First-principles data

With HSE, we obtain for Pd5ZnBi (P4/mmm) a density of states within about 0.4 eV of the Fermi energy of 0.316 states/eV per atom.
Calculations on a tin-on-copper substitution (SnCu) in rhombohedral LaCuO3 (1 out of 8) with r²SCAN yield a density of states within about 0.4 eV of the Fermi energy of 0.266 states/eV per atom.
Calculations on a lead-on-indium substitution (PbIn) (6-fold site) in In3Bi3S8 (R-3m, No. 166) (1 out of 6) with WC yield a density of states within about 0.4 eV of the Fermi energy of 0.196 states/eV per atom.
Calculations on Cu2In (Fd-3m) with HSE (remark: doubtful) yield a density of states within about 0.4 eV of the Fermi energy of 0.235 states/eV per atom.
Calculations on a sulfur-on-selenium substitution (SSe) (site 1 of 2) in Sc8As3PSe4 (R-3m, No. 166) (1 out of 8) with HISS yield a density of states within about 0.4 eV of the Fermi energy of 0.315 states/eV per atom.
With GGA-PBEsol, we obtain for a neutral vacant yttrium site (VY) in Y3NiAl3Ge2 (P31m, No. 157) (simulation box of 27 atoms) a density of states within about 0.4 eV of the Fermi energy of 0.409 states/eV per atom.
Calculations on Fe3PbGe2 (P6/mmm, No. 191) with WC yield a density of states within about 0.4 eV of the Fermi energy of 1.049 states/eV per atom, a near-EF spin polarization of -52.27 % and a largest local spin magnetic moment μ_spin of 1.198 μ_B.
Calculations on a tantalum-on-molybdenum substitution (TaMo) (site 2 of 2) in K2Mo3As3 (P-6m2, No. 187) (1 out of 12) with BEEF-vdW yield a density of states within about 0.4 eV of the Fermi energy of 0.494 states/eV per atom.
Calculations on Y3FeAl3Si2 (P-62m) with HSE yield a density of states within about 0.4 eV of the Fermi energy of 0.249 states/eV per atom.
With r2SCAN+SOC, we obtain for Sn substituting for Ge in Ti4GeN3 (P63/mmc) (16.7% Sn) a density of states within about 0.4 eV of the Fermi energy of 0.451 states/eV per atom.
Calculations on TaNi14Ga (P4/mmm, No. 123) with r²SCAN yield a density of states within about 0.4 eV of the Fermi energy of 0.956 states/eV per atom, a near-EF spin polarization of -65.61 % and a largest local spin magnetic moment μ_spin of 0.982 μ_B.
Calculations on a neutral La vacancy (site 3 of 3) in SrLa3Au4 (P4/mmm) (32-atom cell) with GGA-PBEsol yield a density of states within about 0.4 eV of the Fermi energy of 0.785 states/eV per atom.
With r²SCAN, we obtain for a neutral vacant zinc site (VZn) in RhNiZn2 (P4/mmm, No. 123) (simulation box of 32 atoms) a density of states within about 0.4 eV of the Fermi energy of 0.576 states/eV per atom.
With GGA-PBEsol, we obtain for TiPdGe (P31m, No. 157) a density of states within about 0.4 eV of the Fermi energy of 0.640 states/eV per atom.
Calculations on Mg14YSn (Amm2, No. 38) with HSE yield a density of states within about 0.4 eV of the Fermi energy of 0.402 states/eV per atom.
With PBEsol+SOC, we obtain for gamma TiAl a density of states within about 0.4 eV of the Fermi energy of 0.908 states/eV per atom.
Calculations on Ta substituting for W (next to 4 Ti and 10 W) in Ti2W7 (P-3m1) (1 in 28) with r²SCAN yield a density of states within about 0.4 eV of the Fermi energy of 0.713 states/eV per atom.
With GGA-PBEsol, we obtain for a scandium-on-hafnium substitution (ScHf) (site 2 of 2) in Hf4ZnGeC2 (P-6m2, No. 187) (1 out of 16) a density of states within about 0.4 eV of the Fermi energy of 0.441 states/eV per atom.
With HSE, we obtain for a gallium-on-aluminum substitution (GaAl) in RuCu3Al4 (P4/mmm, No. 123) (1 out of 16) a density of states within about 0.4 eV of the Fermi energy of 0.278 states/eV per atom.
Calculations on a neutral Si vacancy in MgScAu2Si2 (P-6m2) (24-atom cell) with HSE yield a density of states within about 0.4 eV of the Fermi energy of 0.290 states/eV per atom.
Calculations on a platinum-on-titanium substitution (PtTi) (site 2 of 2) in Ti3NiS6 (R-3, No. 148) (16.7% Pt substitution) with GGA-PBEsol yield a density of states within about 0.4 eV of the Fermi energy of 0.502 states/eV per atom.
With GGA-PBEsol, we obtain for a neutral vacant magnesium site (VMg) in CaMg4Sn3 (P4/mmm, No. 123) (simulation box of 32 atoms) a density of states within about 0.4 eV of the Fermi energy of 0.259 states/eV per atom.
With HSE, we obtain for a vanadium-on-hafnium substitution (site 1 of 2) in Hf4Zr2C5 (R-3m, No. 166) (1 out of 12) a density of states within about 0.4 eV of the Fermi energy of 0.332 states/eV per atom.
Calculations on a neutral N interstitial in PtAu15 (P-6m2) (32-atom cell) with SG4 yield a density of states within about 0.4 eV of the Fermi energy of 0.367 states/eV per atom.
With r²SCAN, we obtain for MgNi5As2 (C2/m) a density of states within about 0.4 eV of the Fermi energy of 0.606 states/eV per atom.
With PBEsol+SOC, we obtain for α-MoB2 a density of states within about 0.4 eV of the Fermi energy of 0.497 states/eV per atom.
Calculations on Sb substituting for Mo in MoVS2Se2 (P-6m2) (1 in 4) with r2SCAN+D3(BJ) yield a density of states within about 0.4 eV of the Fermi energy of 0.374 states/eV per atom, a near-EF spin polarization of 3.71 % and a largest local spin magnetic moment μ_spin of 1.211 μ_B.
With HSE12, we obtain for ZrNbAl4 (F-43m, No. 216) a density of states within about 0.4 eV of the Fermi energy of 0.306 states/eV per atom.
With GGA-PBEsol, we obtain for Au substituting for Co in Fe4CoAl5 (P4/mmm) (1 in 4) a density of states within about 0.4 eV of the Fermi energy of 0.948 states/eV per atom, a near-EF spin polarization of -48.21 % and a largest local spin magnetic moment μ_spin of 1.104 μ_B.
With GGA-PBEsol, we obtain for a bismuth-on-indium substitution (BiIn) (site 2 of 2) in InSb-IV (Cmcm, No. 63) (1 out of 12) a density of states within about 0.4 eV of the Fermi energy of 0.394 states/eV per atom.
With r2SCAN+SOC, we obtain for a neutral Ir-on-Ta antisite in TaWIr6 (P4/mmm) (32-atom cell) a density of states within about 0.4 eV of the Fermi energy of 0.532 states/eV per atom.
Calculations on a neutral vacant titanium site (VTi) (site 5 of 5) in Ti5Nb2C6N (P1, No. 1) (simulation box of 28 atoms) with HSE yield a density of states within about 0.4 eV of the Fermi energy of 0.165 states/eV per atom.